When ZrTi12Sn3 (Pmmm) is calculated with r2SCAN meta-GGA, the number of electrons in occupied 5p states per Sn atom is 3.4 and the centre of gravity of the occupied Sn 5p states with respect to the Fermi energy is -3.08 eV.
We ran r2SCAN meta-GGA on Co2LaSiP (No. 107) and found that its average Bader volume per La atom is 19.8 Å³, its average Bader volume per Co atom is 12.8 Å³, its average Bader volume per Si atom is 15.8 Å³ and its average Bader volume per P atom is 17.8 Å³.
We ran r²SCAN+rVV10 on C10H6Cl4CuI2N2 (C2/m) and found that its first-neighbor distance r(C–H) is 1.08 Å, its first-neighbor distance r(C–N) is 1.34 Å, its shortest C–C distance is 1.38 Å, its first-neighbor distance r(C–Cl) is 1.71 Å, its first-neighbor distance r(Cu–N) is 2.03 Å and its first-neighbor distance r(C–I) is 2.09 Å.
We ran r²SCAN+U on rubidium cobalt fluoride (No. 63) and found that its atomic volume is 14.6 Å³/atom.